HSE run on Pd3Au2SnAs2 [Cm, monoclinic] (remark: doubtful: the cell and its end members may not have kept one structure) finished: energy of mixing from Au5SnAs2 and Pd5SnAs2 in the Immm structure = -11.04 meV/atom